HSE06 run on CaHI in P4/nmm finished: calculated Eg (direct) = 4.50 eV
r²SCAN run on LiYAl₂ in Fm3̄m finished: calculated Eg = 0.00 eV
r2SCAN+D4 run on SbSiTe₃ in R3̄ finished: V/N = 32.8 Å3/atom
r²SCAN run on GePoO₄ in P2/c finished: V/N = 11.6 Å3/atom
r2SCAN, averaged at 300 K run on Ca3FeAs3 in Pnma finished: ⟨mh*⟩ = 3.46 m_0
HSE06 run on AgSbI₄ in C2/c finished: calculated Eg (direct) = 2.60 eV
r2SCAN+rVV10 run on Mg3SnBr6Cl2 in P-3m1 finished: enthalpy of formation = -1.56 eV atom⁻¹
the Bethe-Salpeter equation (on r2SCAN's bands) run on NaYS2 in R-3m finished: Bethe-Salpeter binding energy Eb of the first singlet exciton = 0.539 eV, offset of the lowest optically bright exciton above S1 = 0.000 meV, total oscillator strength of the first bright excitonic transition = 0.38 per nm³, lowest bright exciton oscillator strength for optimally polarised light = 0.6 per nm³, ΔEST = 115.0 meV